Computed values

## Ag₂O₇S₂ in C2/c, No. 15
r2SCAN+rVV10 results
volume: 12.4 Å³/atom

## AlCo₃Sc₂ in P6₃/mmc, No. 194
DFT-r2SCAN results
volume: 14.6 Å³/atom